First-principles data

| formula | space group | system | functional | remark | result |
|---|---|---|---|---|---|
| BaPtSn₃ | I4mm | neutral point defect Pt_Sn (9-fold site), 25-atom cell, from the pure elements | DFT (PBEsol) | - | E_f 0.1 eV |
| Sr₂CaI₆ | - | neutral point defect V_I (next to 3 Sr) in a sheet, 45-atom cell | hybrid DFT (HSE06) | doubtful | electron affinity χ 2.7 eV |
| Zr4CoAg | P4/mmm | (110) surface, 9.0 Å film | vdW-DF-C09 | - | work function Φ 3.3 eV |
| CdI2-type hafnium ditelluride | - | point defect Br_Te, 1 in 18 | r2SCAN+D3(BJ) | - | D(E) averaged from about 0.4 eV below to about 0.4 eV above E_F 0.266 states/eV per atom |
| NbMo₂Al₈(100) surface | C2/m | 4.5 Å film | DFT (r2SCAN) | - | D(E) averaged from about 0.2 eV below to about 0.2 eV above E_F 0.420 states/eV per atom |
| FePd₂Cu | - | (100) slab, about 8 Å thick ({110} on the underlying tetragonal axes), with Zn for the outermost Cu | DFT-LDA | - | calculated electronic band gap 0.0 eV |
| MgSc₄PdCu₂(112̄0) surface | R3̄m | 11.7 Å film | DFT (r2SCAN) | - | E_surf 1.3 J m⁻² |
| Sn₆AsTe₃S₂ | C2/m | point defect Bi_Sn (site 1 of 2), 1 in 18 | hybrid DFT (HSE06) | - | D(E) averaged from about 0.4 eV below to about 0.4 eV above E_F 0.219 states/eV per atom |
| RbZnP(112̄0) surface | P6₃/mmc | 6.1 Å film | DFT (PBEsol) | - | electron affinity χ 2.6 eV |
| Ti₅WRu₆ | Immm | - | r2SCAN+SOC | - | D(E) averaged from about 0.4 eV below to about 0.4 eV above E_F 0.662 states/eV per atom |
| Y₆MnSn₂ | P6̄2m | - | DFT (PBEsol) | without LO-TO splitting | top zone-centre optical mode 191 cm-1 |
| Fe2Nb2O7 | C2/m | (010) surface, 8.1 Å film | hybrid DFT (HSE06) | doubtful: this k-mesh is coarse for a metal | electron affinity χ 3.3 eV |